reaction Mo(N(CH3)2)4(g) + 4 CH3OH(g) → Mo(s) + 4 HCN(g) + 4 CO(g) + 12 H2(g) + 4 CH3(g) by ωB97M-V with measured sublimation enthalpies (remark: this method missed its lab check) => ΔH(298 K) of reaction 14.68 eV
reaction Rh(cod)Cp(g) + 69/2 O3(g) → Rh(s) + 13 CO2(g) + 69/2 O2(g) + 17/2 H2O(g), cod: 1,5-cyclooctadiene by CCSD(T) with measured sublimation enthalpies => ΔH(298 K) of reaction -128.09 eV
the reaction Ru(CH3)Cp(CO)2(g) + 14 O3(g) → Ru(s) + 8 CO2(g) + 4 H2(g) + 14 O2(g) by ωB97M(2) with measured sublimation enthalpies (remark: the same calculation in ωB97M-V missed its lab check) => ΔH(298 K) of reaction -55.63 eV
reaction TiCl4(g) + 7/3 Al(CH3)3(g) + 7/2 H2(g) → TiAl(s) + 4/3 AlCl3(g) + 7 CH4(g) by ωB97M(2) with measured sublimation enthalpies and rev-vdW-DF2's formation energy of the solid (remark: the same calculation in ωB97M-V missed its lab check) => ΔH(298 K) of reaction -4.90 eV